formula & system & functional & lowest net Hirshfeld spin on a single-atom oxygen ligand of the molybdenum center & highest Hirshfeld spin population ρ_spin of an individual monatomic O ligand on the central Mo & lowest Hirshfeld spin population on one acetylacetonato ligand & highest Hirshfeld spin population on one acetylacetonato ligand \\
\hline
gaseous MoO2(acac)2⁺ & doublet, cation of: bis(acetylacetonato)dioxomolybdenum & ωB97X-D3(BJ) & 0.00 & 0.01 & 0.00 & 0.99 \\